With ωB97M(2)//PBE0-D3(BJ), we obtain for the gas-phase reaction BiH2(CF3) → BiH2 + CF3 (remark: not checked against measurements) a bond dissociation enthalpy at 298 K of 206.1 kJ/mol.

Calculations on the gas-phase dissociation GaCl3(py) → GaCl3 + pyridine (py: pyridine) with r2SCAN-D4//ωB97X-D3(BJ) (remark: not checked against measurements) yield a bond dissociation energy D_0 of 1.51 eV.

With ωB97M-V//r2SCAN+rVV10, we obtain for trihydrido(trimethylamine)aluminium adsorbed on methylated amorphous SiO2 with 2.8 Si-CH3/nm² and 1.4 OH/nm² (model of SiOCH) (slab cell with a surface area of 1.45 nm²) (remark: not checked against measurements; one patch of a glass that a learned potential made; the slab may have a lower form) an adsorption energy for molecular (undissociated) adsorption, negative if favourable of -0.80 eV.

Calculations on cubic SiC (3C, F-43m) doped with 4.5×10²⁰ cm⁻³ Sb (0.926% of the C sites) (periodically doped with neutral impurities, r2SCAN cell parameters from before doping, excluding SOC) with TASK on r2SCAN geometries (remark: not checked against measurements) yield an εF − εc of 0.270 eV.

Calculations on the gas-phase dissociative ionization e⁻ + Mg(NMe2)(OH) → Mg(OH) + NMe2⁺ + 2 e⁻ with PBE0-D3(BJ)//ωB97X-D3(BJ) (remark: not checked against measurements; a ground state's spin is unsure; the ion is taken intact, though it has a lower isomer) yield a thermochemical threshold at 0 K of 11.32 eV.

Calculations on an O atom (bonded to 2 In, 1 Ga and 1 Zn at 1.84 to 2.34 Å) in amorphous In-Ga-Zn-O (In:Ga:Zn = 2:1:1) (sample 1, generated by quenching, no defect introduced) with r2SCAN with semicore states (remark: such values missed their lab check; a learned potential made the glass) yield a ¹⁷O NMR quadrupolar coupling parameter C_Q of 2.90 MHz.

With DFT (r2SCAN), we obtain for N at the coincidence interface of Rh(111) with N-terminated WC-type TaN(0001) (one solute atom per 1.00 nm², matched at 16:13 surface cells, rotated by 13.9°, TaN strained by 1.5% and 1.5%) (remark: not checked against measurements; an idealized interface, with no sites tried inside the TaN; the host has moments that may be an artifact; the fracture surfaces are metastable) a bulk-to-free-surface segregation energy of an interstitial solute, bulk Rh to TaN fracture surface (negative ⇒ segregation favoured) of -0.68 eV.

With r2SCAN+rVV10, we obtain for the reaction Mo(CO)6 → Mo(CO)5* + CO at a full inhibitor layer of benzotriazole (bound by benzotriazole + OH* → C6H4N3* + H2O; 3.6 per nm²), less one molecule per cell, on amorphous Al2O3 surface with an OH density of 7.2 nm⁻² (slab cell with a surface area of 1.11 nm²) (remark: not checked against measurements; one patch of a glass that a learned potential made; the slab has a lower form) a transition-state level, with the zero of energy at the separated reactants of 0.65 eV, an activation barrier from the adsorbed state of 1.48 eV, a reaction energy from the separated reactants to the adsorbed products of 0.62 eV and a reaction energy between isolated reactants and isolated products of 0.68 eV.

Calculations on the reaction Al(N(CH3)2)2(CH3O)* → Al(N(CH3)2)2* + CH3O* on Al-terminated Al3Ta(110) with optB88-vdW//rev-vdW-DF2 (remark: this method puts whole depositions too far uphill) yield an energy of reaction with all species adsorbed separately of 0.60 eV.

Calculations on gaseous ReO2Cl2 (name: dichlorodioxorhenium) with B2GP-PLYP-D3(BJ)//ωB97X-D3(BJ) (remark: not checked against measurements) yield a vertical ionization energy of 8.92 eV, an adiabatic IP of 8.57 eV, a vertical electron affinity EA_v of 2.30 eV, an electron affinity E(optimized neutral) − E(optimized anion) of 2.75 eV and a vertical electron detachment energy of the anion of 3.02 eV.

With DFT (r2SCAN), we obtain for the nearest metal to an H on metal at an O vacancy holding two H (charge +2) in non-crystalline InGaZnO4 (remark: such values missed their lab check, which had only other elements; a learned potential made the glass; some sites aren't minima in HSE06) a ¹¹⁵In NMR quadrupolar coupling magnitude abs(C_Q), averaged over 4 In sites of 311 MHz, a min abs(C_Q) for ¹¹⁵In over 4 sites where that atom is In of 137 MHz, a ¹¹⁵In C_Q magnitude (max. of 4 In sites) of 527 MHz and a spread (1 s.d.) in the absolute value of the nuclear quadrupole coupling constant C_Q of ¹¹⁵In among 4 sites where the atom is indium of 190 MHz.

Calculations on an isolated neutral Lu–Bi atom pair (lowest electronic state found, unrestricted calculation) with scalar-relativistic Hartree-Fock (remark: unlike r2SCAN's) yield a N↑ − N↓ at 2.6 Å separation of 2.

With hybrid DFT (HSE06), we obtain for an interstitial O2 molecule in amorphous In-Zn oxide (In:Zn = 1:5) (at a site beside a void where it rests at charge 0 as a triplet O2 molecule, with O bonded to Zn at 2.35 Å, Zn at 2.46 Å, and O bonded to Zn at 2.43 Å) (remark: a learned potential made the glass; not checked against measurements, and a related check on crystals missed; one site in one model) an effective correlation energy U of 0.11 eV.

Calculations on copper on W sites in the tetragonal WSi2(110) / Ti-terminated TiN(111) coincidence interface (substitutional at the W site under greatest compression, 0.71 nm² per solute, 4:9 supercell matching, rotation 0.2°, in-plane strain in TiN of 1.2% and 0.4%) with DFT (r2SCAN) (remark: not checked against measurements; an idealized interface, with no sites tried inside the TiN) yield a segregation energy relative to a substitutional site in bulk WSi2 (negative = favorable segregation) of -0.11 eV.

With DFT (r2SCAN), we obtain for t-phase HfO2 (space group P42/nmc) (epitaxially strained to the (101) plane of the polar phase at +1% biaxial strain, in its own lowest-energy orientation) (remark: the same calculation in r2SCAN+rVV10 missed its lab check; functionals disagree widely) a one third of the trace of the static dielectric tensor at fixed strain of 111.5, a static permittivity normal to the film at fixed strain, with its fourfold axis at about 45° to the film's normal of 88.0, a lowest principal clamped static permittivity ε^S of 16.5, an intermediate principal clamped static permittivity ε^S of 146.9 and a largest principal static dielectric constant at fixed strain of 171.0.

With r2SCAN with half a core hole, we obtain for an O atom (neighbours Ga at 1.86 Å (which has 5 O), In at 2.08 Å (5 O), In at 2.08 Å (5 O)) in amorphous In-Ga-Zn-O (In:Ga:Zn = 1:2:1) (quenched, defect-free, sample ID 2, 1 eV broadening applied, energy calibrant: measured ZnO peak) (remark: not checked against measurements; a learned potential made the glass) an O K-edge XAS peak cross-section (1st of 4 peaks) of 0.90 Mb, an oxygen K-edge photoabsorption cross section at peak 2 of 4 of 0.83 Mb, an O K-edge XAS peak height (absolute cross section, 3rd of 4 peaks) of 0.82 Mb and an absolute height of the 4th of 4 oxygen K-edge XAS peaks of 0.48 Mb.

Calculations on antiperovskite Y3InC (at the r2SCAN equilibrium geometry) with r2SCAN + spin-orbit coupling + Boltzmann transport with a constant mean free path (remark: the same calculation in r2SCAN missed its lab check; its Fermi surface is small, so slight doping could change this greatly) yield a single-band carrier concentration at 295 K from the absolute value of the mean RH of 0.0292 ×10²² cm⁻³ and a μH/λ at 295 K (mean free path λ in nm) of 7.20 cm² V⁻¹ s⁻¹.

Calculations on the reactant adduct in the vapor-phase ligand-exchange step MoOF4 + AlH(CH3)2 → MoH(O)F3 + Al(CH3)2F (S = 0) with ωB97X-V yield a d(Mo–F) for the bond broken by the reaction of 2.01 Å, a Mo-F Mayer bond order (bond broken by the reaction) of 0.45, a d(Al–H) for the bond broken by the reaction of 1.58 Å, an Al-H Mayer bond order (bond broken by the reaction) of 0.95, a Mo-H bond distance (bond that forms during the reaction) of 3.99 Å and a Mayer bond order (MBO) of the Mo–H bond created during the reaction of 0.00.

With rev-vdW-DF2, we obtain for the reaction cyclo[CCCHCHCH]* → CCHCHCHC* on Mo(110) precovered with 10.7 O per nm² (lateral cell area: 1.12 nm²) (remark: this method missed its lab check on clean surfaces' barriers; the layer rearranges into a higher form than its reference, and a lower one may exist; the layer has a lower arrangement that the search missed; the barrier may be far too high, as the path may not begin at the reactant's lowest pose) a reverse activation barrier from the adsorbed product of 1.41 eV.

With hybrid DFT (HSE06), we obtain for Ru on Sn's site in rutile SnO2 [P42/mnm] (in its lowest form at each charge) (remark: not checked against measurements) a relaxation volume (charge state +1, electron reservoir at the VBM) of -5.4 Å^3 and a V_rel (q = +1, EF = CBM) of 3.4 Å^3.

With PBE0-D3(BJ), we obtain for gaseous Si(NMe2)3(OEt) an electric dipole moment of 0.94 D, an ε_HOMO of -5.91 eV, a theoretical energy difference between the LUMO and the HOMO of 5.67 eV, a ZPE correction to the electronic energy of 842.1 kJ/mol, a standard molar entropy at 298 K of 572 J/(mol K) and a harmonic ν̃ of the most intense IR band of 1028 cm⁻¹.

Calculations on cyclo[CH2CH2CH2CHCH] adsorbed on Al/Ni-terminated NiAl(110) with optB88-vdW//rev-vdW-DF2 (remark: the same calculation in rev-vdW-DF2 missed its lab check on binding energies) yield a harmonic Gibbs free energy of adsorption at 10 Pa and 200 °C of 0.59 eV, a harmonic Gibbs free energy of adsorption at 10 Pa and 300 °C of 0.83 eV and a harmonic Gibbs free energy of adsorption at 10 Pa and 400 °C of 1.06 eV.

Calculations on the initial uptake of tricarbonyl(1,3-cyclohexadiene)ruthenium after the inhibitor butylphosphonic acid (100 Pa; a layer with a one-molecule gap in each cell wherever it stays) on bare TiN(100) vs. a-SiO2, σ(OH) = 4.1 nm⁻² (under 10 Pa of precursor) with transition-state theory on rev-vdW-DF2//r2SCAN+rVV10 (no better than guessing on published processes) (remark: this method missed its lab check on sticking probabilities; first steps on ideal surfaces, not a film's selectivity; one patch of a glass that a learned potential made; the slab has a lower form; this approach missed its lab check on selectivity; uptake on TiN(100) may be too low) yield a log10(rate on TiN(100) / rate on SiO2) at 150 °C of -31.7, a log10(rate on TiN(100) / rate on SiO2) at 250 °C of -26.0 and a log10(rate on TiN(100) / rate on SiO2) at 350 °C of -22.1.

With DFT (r2SCAN), we obtain for Zn on Ti's site in TiC [Fm-3m] a Zn Bader charge of 1.03 e, a Zn magnetic moment of 0.0 μ_B, a relaxation volume ΔV_rel of 1.8 Å^3 and a shortest Zn-C interatomic distance of 2.23 Å.

With DFT (r2SCAN), we obtain for GaP [F-43m] (under [100] uniaxial tensile stress) a strain energy at 30% tensile strain of 570.8 meV atom⁻¹, a strain energy at 32.5% tensile strain of 651.8 meV atom⁻¹, a strain energy at 35% tensile strain of 732.7 meV atom⁻¹ and a strain energy at 37.5% tensile strain of 811.7 meV atom⁻¹.

Calculations on an O atom (bonded to 3 Ga; 3.89 Å from the defect) at an O vacancy holding two H (charge +2; as one H on metal and a hydroxyl; the missing O was bonded to 1 In and 2 Ga; nearest metals In at 2.0 Å, Ga at 2.2 Å, Ga at 2.2 Å, Ga at 3.2 Å and In at 3.3 Å) in amorphous indium gallium oxide with an atomic In:Ga ratio of 1:1 with DFT (r2SCAN) (remark: not checked against measurements; a learned potential made the glass; the structure isn't a minimum in HSE06; without the cell's charged background, about 0.2 eV higher per unit of positive charge; with the core hole its sign may differ) yield a ΔEB(O 1s, initial state) with respect to the pristine-film O average of 0.31 eV and a change in the atom's initial-state O 1s binding energy on introducing the defect of 0.23 eV.

With transition-state theory on r2SCAN-D4//PBE0-D3(BJ), we obtain for the gas-phase reaction OsCp2 + HF → OsCpF + CpH (remark: not checked against measurements; the saddle lies below the separated products; the barrier from the reactants' complex may be much higher) a log10 of the rate per molecule in s⁻¹ at a co-reactant partial pressure of 100 Pa and 200 °C of -15.0, a log10 of the rate per molecule in s⁻¹ at a co-reactant partial pressure of 100 Pa and 300 °C of -10.8 and a log10 of the rate per molecule in s⁻¹ at a co-reactant partial pressure of 100 Pa and 400 °C of -8.4.

With ωB97M-V//ωB97X-D3(BJ), we obtain for the gas-phase dissociative electron attachment e⁻ + WEtCl5 → WEtCl4⁻ + Cl (remark: not checked against measurements; far from the other functionals) a thermochemical threshold at 0 K of -1.32 eV.

Calculations on an isolated neutral Kr–Pt atom pair (lowest electronic state found, relative to the separated-atom limit) with scalar-relativistic MP2 (remark: not checked against measurements) yield an interaction energy at a separation of 0.5 Å of 3303.0 eV, an interaction energy at a separation of 0.6 Å of 1748.4 eV, an interaction energy at a separation of 0.7 Å of 1004.9 eV, an interaction energy at a separation of 0.8 Å of 607.0 eV, an interaction energy at a separation of 0.9 Å of 372.4 eV and an interaction energy at a separation of 1 Å of 229.7 eV.

Calculations on CH3CH2CH2CH3 adsorbed on Si-terminated CoSi2(111) with detailed balance with unit sticking on optB88-vdW//rev-vdW-DF2 (remark: the same calculation in rev-vdW-DF2 missed its lab check on binding energies) yield a desorption rate constant at 200 °C, log10(k/s⁻¹) of 11.2, a desorption rate constant at 300 °C, log10(k/s⁻¹) of 11.9 and a desorption rate constant at 400 °C, log10(k/s⁻¹) of 12.3.

Calculations on an isolated neutral H–Cd atom pair (lowest state found, impact parameter b = 0, vs. Ecm) with scalar-relativistic ωB97M-V (remark: not checked against measurements) yield a minimum interatomic separation R_min in a collision at 1 eV of 1.290 Å, a minimum interatomic separation R_min in a collision at 3 eV of 1.164 Å, a minimum interatomic separation R_min in a collision at 10 eV of 0.957 Å, a minimum interatomic separation R_min in a collision at 30 eV of 0.737 Å, a minimum interatomic separation R_min in a collision at 100 eV of 0.517 Å and a minimum interatomic separation R_min in a collision at 300 eV of 0.3502 Å.

Calculations on an O atom (of a hydroxyl; neighbours In at 2.24 Å (which has 6 O), In at 2.27 Å (6 O), In at 2.33 Å (6 O); H at 1.007 Å; 1.01 Å from the defect) at interstitial H (charge +1; as a hydroxyl; nearest metals Zn at 2.2 Å, In at 2.5 Å, In at 2.5 Å, Zn at 2.7 Å and In at 2.8 Å) in amorphous indium zinc oxide with an atomic In:Zn ratio of 5:1 with HSE06 ΔSCF on r2SCAN geometries (remark: a learned potential made the glass; without the cell's charged background, about 0.2 eV higher per unit of positive charge) yield a ΔEB(O 1s) with respect to the pristine-film O average of 1.18 eV.